First-principles data

tetragonal rutile SnO2, complex formed by a Sn-site vacancy and Sb replacing Sn (V_Sn–Sb_Sn), charge -2, spin 1/2, about C1 symmetry, nucleus: Sn with 6 O at 2.04 to 2.09 Å, 3.98 Å from the atom with the most spin by HSE06 hybrid DFT (remark: not fully relaxed; the isotropic part lacks core polarization) → isotropic ¹¹⁹Sn hyperfine coupling a 20.5 MHz, axial ¹¹⁹Sn hyperfine coupling b (A∥ = a + 2b) -0.33 MHz
alpha-quartz SiO2 (P3221), complex formed by Zr replacing Si and C replacing O (Zr_Si–C_O), charge +1, spin 1/2, about C1 symmetry, nucleus: O with 2 Si at 1.60 to 1.62 Å, 2.88 Å from the atom with the most spin by DD-PBE0 on HSE06 geometries (remark: a lower, rearranged state exists) → isotropic ¹⁷O hyperfine coupling a -7.09 MHz, axial ¹⁷O hyperfine coupling b (A∥ = a + 2b) -3.46 MHz, quadrupole coupling eQVzz/h of ¹⁷O -5.25 MHz, net spin on the atom (in its Voronoi cell) 0.019 electrons
O vacancy near the Al2O3/In-terminated InAs(001) interface, 0.4 Å into the amorphous Al2O3 from interface 1, the upper cation-terminated (001) face of InAs against Al2O3 by r2SCAN meta-GGA (remark: one site in one model; shallow levels aren't counted; includes a wider rearrangement of the stack; a lower structure may be missing) → stable charge across the gap of InAs 2 e
RuSi (Pm-3m), Na migration by the vacancy mechanism, on Ru's site, paired with a vacancy of Ru by r2SCAN meta-GGA → Bader charge of Na (at the transition state) 0.75 e, magnetic moment of Na (at the transition state) 0 μB, relaxation volume (at the transition state) 9.2 Å³, shortest Na-Si distance (at the transition state) 2.56 Å, shortest Na-Ru distance (at the transition state) 2.88 Å